With r2SCAN+D3(BJ), we obtain for an atomically thin sheet of ordered PtSe₁.₅Te₀.₅ a lattice constant a of 3.771 Å, a lattice constant b of 6.527 Å and a height between the outermost atoms of 8.570 Å.
With DFT (r2SCAN), we obtain for YMn2Ga2C (P4/mmm) a lattice constant a of 4.027 Å and a lattice constant c of 5.536 Å.